Crystal, System, Theory, Remark, Result
parallel bilayer of trigonal prismatic WS2 with metal over metal and anion over anion, "under a normal load of 2 GPa, stacking sequence read from the bottom, uppercase = anion", r2SCAN+rVV10, not checked against measurements, generalized stacking fault energy (enthalpy) relative to AbA BcB 126.48 meV per unit cell; spacing of the atomic planes bounding the van der Waals gap 3.472 Å
the second transition state in the aqueous cleavage of the Ge-Si bond of Ge(SiH3)(OH)2-SiH3 (a cluster model of SiGe) by NH3, "3 further explicit waters, etchant at 1 mol/L, direct path with no adduct; at this point: H transfer", ωB97M-V/SMD//B3LYP-D4, -, IAO net charge q(Ge) of the central atom 1.26 e; IAO partial charge of the leaving silicon atom -0.05 e
the gas-phase ion-pair formation e⁻ + Se(iPr)Cl → SeCl⁻ + iPr⁺ + e⁻, -, CCSD(T)//ωB97X-D3(BJ), not checked against measurements, thermochemical threshold Eth(0 K) 7.57 eV
isolated neutral Li–Rh atom pair, "lowest-energy state found, with respect to the isolated atoms", scalar-relativistic MP2, not checked against measurements, interatomic potential at 0.8 Å 58.57 eV; interatomic potential at 0.9 Å 34.81 eV; interatomic potential at 1 Å 20.31 eV; interatomic potential at 1.1 Å 11.54 eV; interatomic potential at 1.2 Å 6.271 eV; interatomic potential at 1.3 Å 3.106 eV
"RuAl(001)/BaTiO3(001)/RuAl(001) capacitor (P4mm film, Ru-terminated electrodes) under short-circuit boundary conditions", "BaO-terminated film of 17 cation planes, RuAl electrodes (CsCl structure) coherently strained to the film, sharp interfaces, monodomain", HSE06 band edges on the r2SCAN+rVV10 line-up, "this method missed its lab check; the electrode is strained by up to 5.9%; carriers spilled into the film in r2SCAN+rVV10, so barriers and fields reflect a pinned band edge, not the interface", electron Schottky barrier height with polarization pointing away from the interface 0.42 eV; n-type Schottky barrier with polarisation pointing towards the interface 0.21 eV; hole SBH at the interface on the tail side of the polarization vector 2.91 eV; hole barrier height for polarization directed toward the interface 3.12 eV
gaseous Ga(acac), name: (acetylacetonato)gallium, r2SCAN-D4//ωB97X-D3(BJ), not checked against measurements, ionization energy without geometry relaxation 8.38 eV; adiabatic ionisation energy 7.77 eV; adiabatic electron affinity 0.38 eV; anion VDE 0.65 eV
the Σ3 (44-5)/(-2-27)[1-10] asymmetric tilt grain boundary in CsCl-type IrAl, -, PBEsol, not checked against measurements, W_sep 4.47 J m⁻²
"a-SiCN:H (39 at.% H, Si36N22C28H54)", "reaction Si-N + HBr → Si-Br + H-N of one molecule with one Si-N bond, at one 1.77 Å bond picked as typical, with the attacked Si bonded to 1 N and 3 C, and the leaving N to 3 Si at angles of 113° and 119° to the bond, in the product", r2SCAN+rVV10, the glass is a bond-switching model, internuclear distance r between the attacked silicon and the leaving nitrogen 3.28 Å; d(Si–Br) between the attacked atom and the Br from the molecule 2.35 Å; Br(molecule)–H(transferred) distance 2.24 Å; N(leaving)–H(transferred) distance 1.02 Å
amorphous InGaZnO4, "O atom (bonded to 2 Ga and 1 Zn; 3.48 Å from the defect) at interstitial H (charge -1; as a hydroxyl; nearest metals Zn at 2.4 Å, Ga at 2.7 Å, In at 2.8 Å, In at 2.9 Å and Zn at 3.3 Å)", r2SCAN, "not checked against measurements; a learned potential made the glass; metals trap two of the electrons, and in HSE06 such forms are almost never as stable as charge +1; includes a lasting rearrangement of the glass; without the cell's charged background, about 0.2 eV higher per unit of positive charge; with the core hole its sign may differ", initial-state contribution to the O 1s binding energy shift from the average over O atoms in the defect-free film -0.17 eV; initial-state chemical shift of the O 1s XPS binding energy from the same atom's defect-free value 0.15 eV
"methylated amorphous SiO2 (a model of SiOCH), with 2.8 Si-CH3 and 1.4 OH per nm²", "SiH4 adsorbed, 1.45 nm² cell", optB88-vdW//r2SCAN+rVV10, not checked against measurements; one patch of a glass that a learned potential made; the slab may have a lower form, "molecular E_ads, negative for exothermic adsorption -0.42 eV"
"AlBrI adsorbate on Al3Ta(110), Al-terminated", -, r2SCAN+rVV10//rev-vdW-DF2, the same calculation in rev-vdW-DF2 missed its lab check, "formation energy (reference phases: Al(s), HBr(g), HI(g), H2(g)) -3.50 eV"
diamond cubic Si, "Ga–C defect pair (Ga(Si)–C(i)), spin magnetic moments of 0 and 1 μB in charge states +1 and 0, respectively, metastable in charge state 0", r2SCAN, it has rearranged away from the named sites; one vibration describes it poorly; such values missed their lab check, "dimensionless Huang–Rhys coupling constant S for the defect relaxing in charge state +1 from its charge 0 geometry 39; effective mode energy in charge state +1, one-dimensional +1/0 configuration coordinate 11 meV; effective mode energy in charge state 0, one-dimensional +1/0 configuration coordinate 11 meV; emission FWHM at 0 K for hole capture in charge state 0 0.06 eV"